Computed values

PCl3 adsorbed on amorphous Si3N4 with 4.3 NH2 and 4.3 NH per nm² (1.16 nm² cell) was studied in r²SCAN+rVV10 (remark: not checked against measurements; one patch of a glass that a learned potential made; the adsorbed molecule has a nearly broken bond; the slab has a lower form), where its molecular adsorption energy (negative if bound) equals -0.88 eV.

Within optB88-vdW//r²SCAN+rVV10, WF6 adsorbed on TiN(111), with a full layer of O in the places of the next N, and H on one O in three (0.93 nm² cell) (remark: not checked against measurements; crowded by its periodic images; the adsorbed molecule is an ion) is found to have a molecular adsorption energy (negative if bound) of -0.92 eV.

Within ωB97M-V//r²SCAN+rVV10, Mo(CO)6 adsorbed on a full inhibitor layer of HCOOH (bound by HCOOH + OH* → CHO2* + H2O; 4.1 per nm²) on OH-terminated amorphous SiO2 (4.1 OH nm⁻²) (1.45 nm² supercell) (remark: not checked against measurements; one patch of a glass that a learned potential made; the slab has a lower form) is found to have a molecular adsorption energy (negative if bound) of -0.58 eV.

H2 adsorbed on a full inhibitor layer of HCOOH (bound by HCOOH → CHO2* + ½ H2; 7.6 per nm²) on clean Ru(0001) surface (1.57 nm² supercell) was studied in RPBE//r²SCAN+rVV10 (remark: r2SCAN+rVV10 missed its lab check on layers' densities and losses), where its molecular adsorption energy (negative if bound) equals 0.21 eV.